{"compound": "reduced-density amorphous InGaZnO4 (ρ = 5.53 g cm⁻³)", "system": "Zn atom (bonded to 4 O; 3.12 Å from the defect) at an O vacancy (charge 0; the missing O was bonded to 2 In and 2 Zn; nearest metals In at 1.6 Å, In at 1.9 Å, Zn at 2.4 Å, Zn at 3.1 Å and Ga at 3.6 Å)", "method": "HSE06 on r²SCAN geometries", "remark": "such values missed their lab check; a learned potential made the glass; the sign means little, as η is near 1", "quadrupole coupling C_Q of ⁶⁷Zn [MHz]": -26.5}
{"compound": "reaction MoO2I2(g) + 3/8 (CH3)2NNH2(g) → Mo(s) + 3/4 CO2(g) + 3/8 N2(g) + 1/2 H2O(g) + 2 HI(g)", "method": "rev-vdW-DF2", "remark": "this method missed its lab check, putting depositions too far uphill", "electronic reaction energy [eV]": 1.42, "reaction free energy with each gas at 1 bar (200 °C) [eV]": -0.24, "reaction free energy with each gas at 1 bar (300 °C) [eV]": -0.53, "reaction free energy with each gas at 1 bar (400 °C) [eV]": -0.82}
{"compound": "amorphous InGaZnO_x (In/Ga/Zn molar ratio 2/3/1)", "system": "O atom (bonded to 3 Ga; 3.01 Å from the defect) at an O vacancy (charge +2; the missing O was bonded to 1 In and 2 Ga; nearest metals In at 2.1 Å, Ga at 2.3 Å, Ga at 2.5 Å, Ga at 2.6 Å and Ga at 3.5 Å)", "method": "LAK on r²SCAN geometries", "remark": "such values missed their lab check; a learned potential made the glass", "quadrupole coupling C_Q of ¹⁷O [MHz]": 4.56}
{"compound": "fluorinated β-Ga2O3(010) with 11.6 F/nm²", "system": "reaction Ga(SCH3)2* + F* + CH3SH(g) → Ga(SCH3)3* + HF(g) at a top Ga atom (originally bonded to 3 F and 2 O), 1.37 nm² surface cell", "method": "r²SCAN+rVV10", "remark": "not checked against measurements; a state may be metastable; the surface is metastable, as it has a lower form", "reaction energy of the ligand's uptake [eV]": 0.20}
{"compound": "substrate-free 1L h-BN with one adsorbed Br atom", "method": "dielectric-dependent range-separated hybrid r²SCAN", "remark": "such values missed their lab check", "transition level above valence band (+1/0) [eV]": 0.75, "transition level relative to the vacuum level (+1/0) [eV]": -7.10, "transition level above valence band (0/-1) [eV]": 3.77, "transition level relative to the vacuum level (0/-1) [eV]": -4.08}
{"compound": "As substituting for Si at the coincidence interface of B20 CoSi(001) with Ta-terminated WC-type TaN(0001)", "system": "one solute per 1.54 nm² of interface, lattice-matched at 8:21 surface cells with a 0° twist, mismatch strain of -0.5% and -1.5% taken up by TaN", "method": "DFT-r2SCAN", "remark": "not checked against measurements; an idealized interface, with no sites tried inside the TaN; the host has moments that may be an artifact; the interface was relaxed in a higher electronic state; the conductor would break within itself first", "free-surface segregation energy from a substitutional site in bulk CoSi (negative if bound) (solute on the CoSi fracture surface) [eV]": -1.72}
{"compound": "amorphous InGaZnO_x (In/Ga/Zn molar ratio 2/1/1)", "system": "Zn atom (bonded to 5 O; to 4 O without the defect; 3.50 Å from the defect) at an O vacancy (charge 0; the missing O was bonded to 4 In; nearest metals In at 1.9 Å, In at 2.2 Å, In at 2.6 Å, In at 2.7 Å and Zn at 3.2 Å)", "method": "DFT-r2SCAN", "remark": "not checked against measurements; a learned potential made the glass; with the core hole its sign may differ", "initial-state Zn 1s binding-energy shift (relative to its element's mean in the defect-free film) [eV]": -0.11, "initial-state Zn 1s binding-energy shift (relative to the same atom without the defect) [eV]": 0.12}
{"compound": "AlN(10-10), with one OH on each top Al and one H on each top N", "method": "r²SCAN+rVV10", "remark": "the surface is metastable, as it has a lower form; a thin slab's edges, which may be those of its other face", "valence band maximum relative to the vacuum level [eV]": -6.92, "conduction band minimum relative to the vacuum level [eV]": -1.83}
{"compound": "wz-AlN:Ca,Sn with 12.5% Ca and 12.5% Sn as percentages of all cation sites", "system": "fully relaxed, single Al36Ca6Sn6N48 SQS, single domain", "method": "DFT (LDA)", "remark": "the same calculation in r2SCAN+rVV10 missed its lab check", "piezoelectric constant d33 [pm/V]": 9.0, "piezoelectric constant d31 [pm/V]": -3.8, "piezoelectric constant d15 [pm/V]": -4.6, "piezoelectric constant d33,f of a clamped film (along c) [pm/V]": 5.91}
{"compound": "amorphous InGaZnO_x (In/Ga/Zn molar ratio 3/1/2)", "system": "Zn atom (bonded to 5 O; to 6 O without the defect; 2.51 Å from the defect) at an O vacancy (charge 0; the missing O was bonded to 1 In and 3 Zn; nearest metals In at 1.7 Å, Zn at 2.0 Å, Zn at 2.3 Å, Zn at 2.5 Å and Zn at 3.4 Å)", "method": "DFT-r2SCAN", "remark": "such values missed their lab check; a learned potential made the glass; it may ionize in a larger cell", "quadrupole coupling C_Q of ⁶⁷Zn [MHz]": 26.3, "field-gradient asymmetry η": 0.25}
{"compound": "an isolated pair of neutral Fe and W atoms", "system": "lowest electronic state found, relative to the separate atoms", "method": "scalar-relativistic CCSD(T)", "remark": "not checked against measurements; lacks spin-orbit coupling, which matters here", "interaction energy (1 Å apart) [eV]": 123.6, "interaction energy (1.2 Å apart) [eV]": 40.38, "interaction energy (1.3 Å apart) [eV]": 21.90, "interaction energy (1.4 Å apart) [eV]": 11.19, "interaction energy (1.8 Å apart) [eV]": -0.678, "interaction energy (2 Å apart) [eV]": -1.298}
{"compound": "bare TiN(100)", "system": "surface Ti atom (bonded to 5 N, and to Si of the adsorbate; level with the adsorbate-free surface's top heavy atom) beside the adsorbed product of the step SiMe2(NMe2)2 → SiMe2(NMe2)* + NMe2*, coverage 0.86 per nm²", "method": "r²SCAN ΔSCF on r²SCAN+rVV10 geometries", "remark": "its lab check passed, but had no case like this; the product may have lower forms", "core-level Ti 2p3/2 binding-energy shift (relative to the substrate's own line) [eV]": 0.06, "initial-state part of the Ti 2p3/2 shift (relative to the substrate's own line) [eV]": -0.01, "final-state (screening) part of the Ti 2p3/2 shift (relative to the substrate's own line) [eV]": 0.07}
{"compound": "non-polar orthorhombic (Pbcn) HfO2", "system": "clamped to the polar phase's (001) plane at -1% biaxial strain, in its own lowest orientation", "method": "r²SCAN+rVV10", "remark": "not checked against measurements", "energy relative to the polar Pca21 film [meV per formula unit]": 58.6}
{"compound": "gas-phase reaction CH3N(CH3)CH2CHNCH3 → HN(CH3)2 + CH3NCCH2", "method": "CCSD(T)//PBE0-D3(BJ)", "remark": "not checked against measurements", "reaction enthalpy at 298 K [kJ/mol]": 101.2}
{"compound": "reaction BF* + H* → HF* + B* on W(110)", "method": "harmonic transition-state theory on r²SCAN+rVV10//rev-vdW-DF2", "remark": "the same calculation in rev-vdW-DF2 missed its lab check on barriers; only an estimate, as no saddle converged", "log10 of the forward rate constant in s⁻¹ (200 °C, per site at unit coverages)": -14.3, "log10 of the forward rate constant in s⁻¹ (300 °C, per site at unit coverages)": -9.4, "log10 of the forward rate constant in s⁻¹ (400 °C, per site at unit coverages)": -5.9, "log10 of the backward rate constant in s⁻¹ (300 °C, per site at unit coverages)": 8.3}
{"compound": "gas-phase dissociative ionization e⁻ + InMe2(NH2) → InMe2 + NH2⁺ + 2 e⁻", "method": "r²SCAN-D4//ωB97X-D3(BJ)", "remark": "not checked against measurements", "thermochemical threshold energy at 0 K [eV]": 14.13}